Computed values

## zinc-blende InP in F-43m, As on P's site next to a vacancy of P, in the lowest form on its migration path
DFT-r2SCAN results
remark: a rival form or path lies close; this method missed its lab check
relaxation volume in charge state +1 with the Fermi level at the valence band maximum: -3.1 Å^3
relaxation volume for q = +1, EF at the CBM: 10.6 Å^3

## clean Mo(110), reaction [C5H14NSi]* + InMe3 → Me* + [C5H14NSi]InMe2* (InMe3 = trimethylindium) at a full inhibitor layer of (dimethylamino)trimethylsilane (bound by SiMe3(NMe2) → SiC5H14N* + ½ H2; 2.0 per nm²), supercell area of 1.54 nm²
r²SCAN+rVV10 results
remark: not checked against measurements; from a constrained structure, not a true saddle
apparent barrier (transition state vs. separated reactants): 0.25 eV
reaction barrier from the adsorbed state: 0.76 eV

## gas-phase reaction Ta(iBu)F4 → TaF4 + iBu
ωB97M-V//PBE0-D3(BJ) results
BDE at 298 K: 278.7 kJ/mol
ΔG (298 K, 1 bar): 223 kJ/mol
ΔG (500 K, 1 bar): 183 kJ/mol
ΔG (700 K, 1 bar): 143 kJ/mol

## clean W(110), surface W atom (bonded to 10 W, and to O of the adsorbate; 0.1 Å above the adsorbate-free surface's top heavy atom) beside intact adsorbed SiMe3(OMe), 0.88 nm⁻² coverage
r²SCAN+rVV10 results
shortest W–W bond: 2.75 Å
maximum W–W bond length: 3.20 Å
bond length between surface W and adsorbate O: 2.30 Å